Calculated properties

With HSE06 hybrid DFT, we obtain for Fe replacing Si in beta-trisilicon tetranitride (P63/m, #176) (charge -1, spin 5/2, about Cs symmetry, nucleus: N with 2 Si at 1.69 Å and 1 Fe at 1.90 Å, 1.9 Å from the atom with the most spin) a principal component of A(¹⁴N) with the smallest absolute value of 4.19 MHz, a ¹⁴N A-tensor eigenvalue of intermediate magnitude of 6.18 MHz, a principal ¹⁴N hyperfine coupling constant of largest magnitude of 7.32 MHz and a core polarisation term of the ¹⁴N isotropic HFCC of -1.50 MHz.